Calculated properties

Within DFT-r2SCAN, Ti₃NiBi intermetallic in P2₁/m, no. 11 is found to have an average Bader volume of Ti of 13.1 Å³, an average Bader volume of Ni of 18.2 Å³ and an average Bader volume of Bi of 32.3 Å³.
natrochalcite-type NaNi₂H₃S₂O₁₀ was studied in r2SCAN+U, where its average Bader volume of Na equals 9.0 Å³, its average Bader volume of Ni equals 8.9 Å³, its average Bader volume of H equals 1.4 Å³, its average Bader volume of S equals 3.5 Å³ and its average Bader volume of O equals 13.8 Å³.
cesium thallium palladium bromide (CsTlPdBr₄) in Pmmm, no. 47 was studied in r2SCAN+rVV10, where its average Bader volume of Cs equals 37.0 Å³, its average Bader volume of Tl equals 31.7 Å³, its average Bader volume of Pd equals 23.9 Å³ and its average Bader volume of Br equals 36.4 Å³.
Within DFT-r2SCAN, Mg₃AgZn intermetallic in Pmmn, no. 59 is found to have an average Bader volume of Mg of 8.0 Å³, an average Bader volume of Ag of 38.7 Å³ and an average Bader volume of Zn of 35.1 Å³.
LiHI₃ in P1̄, no. 2 was studied in r2SCAN+rVV10, where its average Bader volume of Li equals 4.3 Å³, its average Bader volume of H equals 6.8 Å³ and its average Bader volume of I equals 47.4 Å³.
Within r2SCAN+rVV10, C6H16Cl2GeN8 in C2/c is found to have an average Bader volume of Ge of 8.1 Å³, an average Bader volume of C of 8.3 Å³, an average Bader volume of N of 12.3 Å³, an average Bader volume of H of 5.8 Å³ and an average Bader volume of Cl of 29.6 Å³.
Within DFT-r2SCAN, Ti₃NbZn₂ intermetallic in Cmmm, no. 65 is found to have an average Bader volume of Ti of 12.1 Å³, an average Bader volume of Nb of 21.6 Å³ and an average Bader volume of Zn of 19.1 Å³.
Within DFT-r2SCAN, Th2CmO6 in P-3m1 is found to have an average Bader volume of Th of 17.0 Å³, a mean atomic basin volume of curium from Bader analysis of 15.3 Å³ and an average Bader volume of O of 13.1 Å³.
rubidium barium indium arsenide (RbBaInAs₂) in C2/m, no. 12 was studied in r2SCAN+rVV10, where its average Bader volume of Rb equals 32.7 Å³, its average Bader volume of Ba equals 30.9 Å³, its average Bader volume of In equals 25.1 Å³ and its average Bader volume of As equals 42.0 Å³.
Within DFT-r2SCAN, YIrAl₄ intermetallic in Cmcm, no. 63 is found to have an average Bader volume of Y of 16.0 Å³, an average Bader volume of Ir of 36.7 Å³ and an average Bader volume of Al of 14.2 Å³.
Within DFT-r2SCAN, Nb₃W₄Mo₄ intermetallic in C2/m, no. 12 is found to have an average Bader volume of Nb of 14.4 Å³, an average Bader volume of W of 17.7 Å³ and an average Bader volume of Mo of 16.3 Å³.
AlTiTaO6 in P-31c was studied in DFT-r2SCAN, where its average Bader volume of Al equals 3.1 Å³, its average Bader volume of Ti equals 6.7 Å³, its average Bader volume of Ta equals 9.0 Å³ and its average Bader volume of O equals 11.9 Å³.
Within r2SCAN+rVV10, C₅NCl₅ in Pc, no. 7 is found to have an average Bader volume of C of 8.4 Å³, an average Bader volume of N of 14.5 Å³ and an average Bader volume of Cl of 28.0 Å³.
Within r2SCAN+rVV10, In₅Bi₂ intermetallic in C2/m, no. 12 is found to have an average Bader volume of In of 26.1 Å³ and an average Bader volume of Bi of 33.4 Å³.
Within DFT-r2SCAN, Ba₃Au₂Al₉ intermetallic in Immm, no. 71 is found to have an average Bader volume of Ba of 28.9 Å³, an average Bader volume of Au of 37.6 Å³ and an average Bader volume of Al of 19.9 Å³.
Ba2MgHfS5 in Cmc21 was studied in r2SCAN+rVV10, where its average Bader volume of Ba equals 25.7 Å³, its average Bader volume of Mg equals 6.2 Å³, its average Bader volume of Hf equals 12.8 Å³ and its average Bader volume of S equals 31.2 Å³.